Calculated properties

a free-standing (0001) film of 6 cation layers cut from hexagonal (P-3m1) La2O3, indexed on a 3.9 × 3.9 × 6.1 Å cell, bare | r2SCAN+rVV10 (remark: not checked against measurements) | surface stress σs parallel to the 3.93 Å side of the cell (+ tensile, − compressive): 3.02 N/m | diagonal component of the surface stress tensor perpendicular to the 3.93 Å lattice vector (tension taken as positive): 3.01 N/m | magnitude of the surface stress fxy (x along the 3.93 Å cell edge): 0.01 N/m